DFT results

Within DFT-PBEsol, Ba3HfO9TiZr (P3m1, #156) is found to have a conduction-band effective mass of 0.62 m₀.

Within DFT (r2SCAN), Br2OSn2 (C2/m, #12) is found to have a conduction-band effective mass of 0.53 m₀.

Within WC, CdS3SeZn3 (Pmm2, #25) is found to have a conduction-band effective mass of 0.14 m₀.

Within DFT-PBEsol, LuAuO2 (P63/mmc) is found to have a conduction-band effective mass of 0.61 m₀.

Li4SrAs2 (R-3m) was studied in r²SCAN+SOC, where its conduction-band effective mass equals 0.41 m₀.

cesium barium bismuth antimonide (Cs2Ba2BiSb) (P-4m2, #115) was studied in r²SCAN+D3(BJ)-ATM, where its conduction-band effective mass equals 0.24 m₀.

Within DFT (LDA), KSnH (Ama2) is found to have a conduction-band effective mass of 0.40 m₀.

Within mTASK, lithium silver aluminum selenide (LiAgAl2Se4) (I-42m, #121) is found to have a conduction-band effective mass of 0.29 m₀.

Within BEEF-vdW, CN4Ti2 (P-3m1, #164) is found to have a conduction-band effective mass of 1.17 m₀.

Within rVV10, Br2S2Zr (C2/m, #12) (remark: doubtful) is found to have a conduction-band effective mass of 1.55 m₀.

Within MS-B86bl, AsBr2Cl4K2Na (I4/mmm, #139) is found to have a conduction-band effective mass of 0.60 m₀.

barium strontium hafnium oxide (Ba2SrHf3O9) (P-3m1, #164) was studied in OFR2, where its conduction-band effective mass equals 0.48 m₀.

lanthanum silver cadmium antimonide (LaAgCdSb2) (P3m1, #156) was studied in hybrid DFT (HSE06), where its conduction-band effective mass equals 0.28 m₀.

Within DFT (r2SCAN), GeSi4Sn (Imm2, #44) is found to have a conduction-band effective mass of 0.29 m₀.

BiIO2Zn (I4mm, #107) was studied in DFT (r2SCAN), where its conduction-band effective mass equals 0.28 m₀.

Within DFT-PBEsol, the Na-Sr-Bi compound NaSrBi (F-43m, #216) is found to have a conduction-band effective mass of 0.11 m₀.

Within TASK, YAgOS (R-3m) is found to have a conduction-band effective mass of 0.61 m₀.

francium scandium selenide (FrScSe2) (R-3m, #166) was studied in hybrid DFT (HSE06), where its conduction-band effective mass equals 0.48 m₀.

Within HSE06+D3(BJ), GeS4Se4Si3 (P1, #1) is found to have a conduction-band effective mass of 0.76 m₀.

BaINaO6Sr (F-43m, #216) was studied in HLE17, where its conduction-band effective mass equals 0.63 m₀.

S2SeTeZn4 (Pmm2, #25) was studied in rVV10, where its conduction-band effective mass equals 0.30 m₀.

I2Li4O (I4/mmm, #139) was studied in WC, where its conduction-band effective mass equals 0.36 m₀.

Within DFT (r2SCAN), gadolinium gallium oxide (GdGa3O6) (C2/m, #12) is found to have a conduction-band effective mass of 0.32 m₀.

O2PSY (P3m1, #156) was studied in DFT (r2SCAN) (remark: doubtful), where its conduction-band effective mass equals 0.99 m₀.

AuGaSTe (Cc, #9) was studied in BLYP, where its conduction-band effective mass equals 0.50 m₀.

Within BEEF-vdW, hafnium titanium platinum phosphide (HfTi2Pt4P4) (I-42m, #121) is found to have a conduction-band effective mass of 0.70 m₀.

Within DFT (r2SCAN), lithium lead bromide (LiPbBr3) (P21/m, #11) is found to have a conduction-band effective mass of 0.60 m₀.

copper gallium scandium sulfide (Cu2GaScS4) (I-42m, #121) was studied in DFT (r2SCAN), where its conduction-band effective mass equals 0.87 m₀.

Within DFT (r2SCAN), AlScSe3SrTe (Aem2, #39) (remark: doubtful) is found to have a conduction-band effective mass of 0.87 m₀.

AsGaS3Se (P1, #1) was studied in DFT-PBEsol, where its conduction-band effective mass equals 0.63 m₀.

Al5As2P3 (Imm2, #44) was studied in PBEsol+D3 (remark: doubtful), where its conduction-band effective mass equals 0.32 m₀.

Within WC, STeTlY (R3m, #160) is found to have a conduction-band effective mass of 1.04 m₀.